pristine Mo(110) compared with an amorphous Si3N4 surface carrying 4.3 NH2 and 4.3 NH groups per nm², initial uptake of MoO2Cl2 after the inhibitor HCOOH (100 Pa; a full layer wherever it stays), P_prec = 10 Pa by transition-state theory on optB88-vdW//r²SCAN+rVV10 (no better than guessing on published processes) (remark: r2SCAN+rVV10 missed its lab check on sticking probabilities; first steps on ideal surfaces, not a film's selectivity; one patch of a glass that a learned potential made; the limits are for a further step that takes 1 s or no time; the slab has a lower form; this approach missed its lab check on selectivity; uptake on Si3N4 is rough) -> lower bound on the orders of magnitude by which uptake is faster on Mo(110) than on Si3N4 at 250 °C -12.2, upper limit of the common logarithm of the uptake rate on Mo(110) divided by that on Si3N4, 250 °C 3.1